Calculated properties

With EAM (force field), we obtain for Ru (Fm-3m) a modulus of rigidity (Hill average) of 208.9 GPa, a polycrystalline Young's modulus (Hill) of 516.3 GPa, an energy relative to hcp of 152.2 meV per atom, a Voigt-Reuss-Hill Poisson ratio ν_VRH of 0.236, a polycrystalline longitudinal sound velocity of 7.179 km/s and a polycrystalline transverse sound velocity of 4.220 km/s. When Ru (P63/mmc) is measured, the Young's modulus is 414 GPa (annealed) and the transverse speed of sound is 3668 m/s (polycrystal, 293 K). When Ru (hcp, P63/mmc) is measured, the shear modulus is 173 GPa, the Poisson's ratio is 0.25 (298 K, annealed) and the longitudinal speed of sound is 6534 m/s.